DFT results

third transition state in the aqueous cleavage of the Ge-O bond of GeCl2(OH)-OGeH3 (a cluster model of GeO2) by F⁻, 3 further explicit waters, etchant at 1 mol/L, associative path; at this point: 3 H transfers by B3LYP-D4/C-PCM => Ge–O distance to the leaving group 1.863 angstrom, absolute value of the imaginary frequency 652 cm⁻¹
first intermediate in the aqueous cleavage of the Ge-O bond of Ge(OH)3-OSiH3 (a cluster model of SiGe's oxide) by H3PO4, 3 further explicit waters, etchant at 1 mol/L, associative path; at this point: adduct by B3LYP-D4/C-PCM => Ge–O distance to the leaving group 1.835 angstrom
second intermediate in the aqueous cleavage of the Ge-O bond of GeF3-OSiH3 (a cluster model of SiGe's oxide) by OH⁻, 3 further explicit waters, etchant at 1 mol/L, associative path; at this point: adduct by B3LYP-D4/C-PCM => Ge–O distance to the leaving group 1.838 angstrom